AlN, substitutional Ti on the Al site paired with substitutional C on the N site, charge +1, spin 1/2, about C3v symmetry, nucleus: Ti with 3 N at 1.92 Å and 1 C at 1.97 Å, part of the defect, 1.97 Å from the atom with the most spin by HSE06 (remark: not checked against measurements) -> quadrupole coupling eQVzz/h of ⁴⁷Ti 37.2 MHz, field-gradient asymmetry η 0.00
(001)-oriented polar orthorhombic Hf$_{0.5}$Zr$_{0.5}$O$_{2}$ film (space group Pca2_1) between two short-circuited RuAl(110) electrodes, 8 cation planes thick, ordered alloy, CsCl-type RuAl strained to fit the film, abrupt single-domain model, polarization counted from cubic fluorite, with 1 O removed for each outermost cation at its top interface, polarized toward the top interface, at the interface that the polarization points toward by r2SCAN+rVV10 (remark: not checked against measurements; the film reconstructed here) -> areal density of contacts from the film's Zr to the electrode's Al 7.6 per nm², shortest length of contacts from the film's Zr to the electrode's Al 2.82 Å, mean length of contacts from the film's Zr to the electrode's Al 3.10 Å, areal density of contacts from the film's Hf to the electrode's Al 6.3 per nm², shortest length of contacts from the film's Hf to the electrode's Al 2.87 Å, mean length of contacts from the film's Hf to the electrode's Al 3.04 Å
reaction H$_{2}$* → 2 H* on Cl-precovered (8.0 nm⁻²), Si-terminated tetragonal WSi$_{2}$(112), 1.24 nm² cell by r2SCAN+rVV10//rev-vdW-DF2 (remark: the same calculation in rev-vdW-DF2 missed its lab check on clean surfaces' barriers; the layer has a lower arrangement that the search missed; the surface itself rearranges; may include a further rebuilding of the surface; the saddle is mainly another motion than the bond's breaking) -> energy of the transition state relative to the gas-phase reactant 0.52 eV
monolayer TaOClI (NbOI$_{2}$ type, ordered Cl/I bridges, metals paired across the chlorine bridges), in a form with no polar shift, on its own relaxed lattice by r2SCAN (remark: not checked against measurements; it has no polar well) -> energy relative to the polar form 0.0 meV per 8-atom cell
hydroxylated wurtzite ZnO(0001), with 5.6 bridging OH per nm², surface O atom (bonded to H and Zn, and to Zn of the adsorbate; donating an H bond to O; 0.6 Å above the adsorbate-free surface's top heavy atom) beside intact adsorbed ZnEt2, coverage 0.92 per nm² by r2SCAN+rVV10 (remark: the slab has an unscreened polarization field; at best metastable, as a reacted form is lower; a bond of the surface opens) -> bond length O-H 1.00 Å, bond length O-Zn 1.96 Å, bond length O-Zn (to the adsorbate) 1.91 Å, hydrogen-bond length from H to its acceptor (donated to O) 1.71 Å
gas-phase formation of Sc(PH$_{2}$)Br$_{2}$ and HBr from ScBr$_{3}$ and PH$_{3}$ by protonolysis by PW6B95-D3(BJ)//ωB97X-D3(BJ) (remark: the same calculation in ωB97M-V missed its lab check on transition metals' reaction enthalpies) -> reaction enthalpy at 298 K 156.7 kJ/mol
tetragonal (P42/nmc) HfO2 with Eu on 18.8% of the cation sites and compensating vacancies on 4.69% of the O sites, stress-free, one quasi-random Hf26Eu6O61 cell by HSE06 on r2SCAN+rVV10 geometries (remark: not checked against measurements; the polar phase is strongly distorted; a more distorted form of the stress-free polar phase is lower; the tetragonal cell is distorted, and is tetragonal only on average; nearer to cubic than to tetragonal; 4f levels left out) -> highest filled level relative to the polar Pca21 phase's (aligned at the anions) 0.05 eV, lowest empty level relative to the polar Pca21 phase's (aligned at the anions) 0.20 eV
the reaction CH2CH* → CH2* + CH* on Al-terminated NiAl(100) by harmonic transition-state theory on optB88-vdW//rev-vdW-DF2 (remark: the same calculation in rev-vdW-DF2 missed its lab check on barriers; only an estimate, as no saddle converged) -> log10 of the forward rate constant in s⁻¹ (200 °C) -1.2, log10 of the forward rate constant in s⁻¹ (300 °C) 1.2, log10 of the forward rate constant in s⁻¹ (400 °C) 3.0, log10 of the backward rate constant in s⁻¹ (300 °C, per site at unit coverages) -4.2
non-crystalline TiSi$_{2}$O$_{6}$, reaction Ti-O + NH3 → Ti-NH2 + H-O of one molecule with one Ti-O bond, at one 2.18 Å bond picked for a low product, with the attacked Ti bonded to 6 O, and the leaving O to 3 Ti at angles of 92° and 98° to the bond by r2SCAN on r2SCAN+rVV10 geometries (remark: the same calculation in r2SCAN+rVV10 missed its lab check on reaction energies; a learned potential made the glass; other bonds change too; the search is unsure in glasses with a metal) -> reaction energy (from the free gas and the empty glass, negative if favourable) -0.77 eV
Nb atom occupying the N lattice site of a freestanding h-BN single layer by r2SCAN+rVV10+SOC (remark: the same atoms are lower as another defect; such values missed their lab check) -> transition level above valence band (+1/0) 1.20 eV, transition level relative to the vacuum level (+1/0) -4.84 eV, transition level above valence band (0/-1) 3.74 eV, transition level relative to the vacuum level (0/-1) -2.30 eV
indium gallium oxide (amorphous, 1 In per 5 Ga), O atom (bonded to 3 Ga; 2.59 Å from the defect) at an O vacancy with one H 2.2 Å away (charge -1; as H on metal; the missing O was bonded to 3 Ga; the metals nearest to the vacant site are Ga at 1.5 Å, Ga at 1.6 Å, Ga at 2.2 Å, In at 3.2 Å and Ga at 3.4 Å) by LAK on r2SCAN geometries (remark: such values missed their lab check; a learned potential made the glass; metals trap two of the electrons, and in HSE06 such forms are almost never as stable as charge +1) -> quadrupole coupling C_Q of ¹⁷O 5.82 MHz
aqueous GeH$_{2}$F-SiH$_{3}$ + HF$_{2}$⁻ reaction (Ge–Si cleavage, SiGe cluster model), 3 further explicit waters, etchant at 1 mol/L, a second alternative to the lowest path found, associative path by PBE0-D3(BJ)/SMD//B3LYP-D4 (remark: this method missed its lab check; rough, as a constrained structure stands in for a saddle; ωB97M-V's barriers for Ge and SiGe are far above those from measured etch rates) -> Gibbs energy barrier at 25 °C (largest rise from the reactants or any minimum reached first) 153.5 kJ/mol
3C-SiC (#216), substitutional K on the Si site, charge +1, 2 unpaired electrons by HSE06 (partly with r2SCAN force constants) + T-matrix (remark: not checked against measurements; the defect's scattering is probably a little low; a charged defect's resonance can depend on the cell's size; leaves out scattering by the defect's spin or reorientation) -> lowest resonant phonon-scattering frequency (sharp or broad, from the scattering phase shifts) 4.7 THz
bilayer of α-In2Se3-type In2Te3 (fourfold side down) on α-In2Se3-type In2Te3 (fourfold side up) in AcBbA AcCbA stacking, sites lettered from the bottom, anions in capitals by LDA (remark: not checked against measurements) -> energy relative to AcBbA BaAcB stacking 101.33 meV per unit cell, interlayer spacing between the facing atomic planes 4.080 Å
monoclinic HfO$_{2}$ (#14), substitutional Si on the Hf site paired with substitutional F on the O site, charge 0, spin 1/2, on the O site with 3 Hf at a mean 2.08 Å, about C1 symmetry, nucleus: O with 3 Hf at 2.08 to 2.18 Å, 2.44 Å from the atom with the most spin by PBEsol on HSE06 geometries -> isotropic ¹⁷O hyperfine coupling a -58.8 MHz, axial ¹⁷O hyperfine coupling b (A∥ = a + 2b) -6.34 MHz, quadrupole coupling eQVzz/h of ¹⁷O 0.61 MHz, net spin on the atom (in its Voronoi cell) 0.061 electrons
cubic In$_{2}$O$_{3}$, substitutional Cd on the In site, C2-symmetric In site, charge -1, no free-carrier scattering, 1e20 defects/cm³ by PBEsol (partly with r2SCAN force constants) + T-matrix and Boltzmann transport (remark: the same calculation in r2SCAN missed its lab check on dopants that give free carriers; the defect's scattering is probably a little low) -> lattice thermal conductivity at 300 K (with only the defect's force-constant change) 12.3 W/(m K)
Mo-site Al at the commensurate tetragonal MoSi$_{2}$(110)/TiN(111) heterointerface, N-terminated on the TiN side, one solute atom per 0.71 nm², matched at 4:9 surface cells, rotated by 0.1°, TiN strained by 0.9% and 0.6% by r2SCAN (remark: not checked against measurements; an idealized interface, with no sites tried inside the TiN; a lower, rearranged form isn't counted; the fracture surfaces are metastable) -> free-surface segregation energy from a substitutional site in bulk MoSi2 (negative if bound) (solute on the MoSi2 fracture surface) -5.31 eV
Al(CH$_{3}$)$_{2}$ on RuAl(100) with Al termination and an F precoverage of 13.0 per nm², 1.07 nm² cell by rev-vdW-DF2 (remark: this method missed its lab check on clean surfaces; the surface itself rearranges; it binds differently on the clean surface) -> change in adsorption energy from the clean surface (positive if weaker) -1.93 eV
Si, N in an interstitial position paired with a S substitutional, charge 0, spin 1/2, about Cs symmetry, nucleus: Si with 4 Si at 2.36 to 2.37 Å, 5.91 Å from the atom with the most spin, mean of 2 alike by r2SCAN on HSE06 geometries (remark: the cell is far too small for this state; the isotropic part lacks core polarization) -> isotropic ²⁹Si hyperfine coupling a -19.8 MHz, axial ²⁹Si hyperfine coupling b (A∥ = a + 2b) -0.65 MHz
VN (P-6m2), Cl trapped at a vacancy of N, Cl next to 6 V and 8 N, including the vacancy's formation, Cl taken from Cl2 gas, removed N referred to the pure element by r2SCAN (remark: not checked against measurements) -> solution energy (without zero-point energy) 4.20 eV, solution energy (with zero-point energy) 4.27 eV
amorphous InGaZnO_x (In/Ga/Zn molar ratio 2/1/2), O atom (neighbours Zn at 1.99 Å (which has 4 O), In at 2.06 Å (5 O), In at 2.14 Å (6 O)), defect-free, quenched sample 4, 1 eV broadening, energy scale calibrated to ZnO's measured peak by r2SCAN with a full core hole (remark: such values missed their lab check; a learned potential made the glass) -> onset of the O K-edge absorption (where the cross-section reaches 0.25 Mb) 531.07 eV, centroid of the O K-edge absorption (over 528 to 548 eV) 538.19 eV, peak energy of the O K-edge absorption (1st of 4 peaks) 532.3 eV, peak energy of the O K-edge absorption (2nd of 4 peaks) 534.8 eV, peak energy of the O K-edge absorption (3rd of 4 peaks) 538.6 eV, peak energy of the O K-edge absorption (4th of 4 peaks) 542.7 eV
Pt (#225), substrate-free layer, 1.13 nm thick, parallel to the (111) plane, 5 atomic layers, with 7.5 H atoms/nm² adsorbed in an ordered layer on the top face by PBEsol -> relaxed interlayer spacing (layers 1 and 2 from the top) 2.316 Å, relaxed interlayer spacing (layers 2 and 3 from the top) 2.254 Å, relaxed interlayer spacing (layers 3 and 4 from the top) 2.240 Å
gaseous GeF(NH2)3, name: triaminofluorogermane by G0W0@ωB97X-D3(BJ)//ωB97X-D3(BJ) (remark: not checked against measurements) -> binding energy of occupied level 7 (counted from the highest, with levels of like energy grouped) 26.7 eV, binding energy of occupied level 8 (counted from the highest, with levels of like energy grouped) 27.5 eV, binding energy of occupied level 9 (counted from the highest, with levels of like energy grouped) 35.4 eV
V_O with 2 N substituting for 2 adjacent O, near the amorphous HfO$_{2}$/amorphous In$_{2}$O$_{3}$ interface, 6.5 Å into the amorphous In2O3 from interface 1 by HISS (remark: one site in one model; a lower structure may be missing; involves a charge at which two N have bonded as N2 or its anion; the defect moves or rebonds away from this site; includes a wider rearrangement of the stack; not checked against measurements) -> passivation reaction energy (negative if exothermic) exchanging atoms with N2 molecules and O2 molecules (Fermi level at mid-gap of amorphous In2O3) -0.19 eV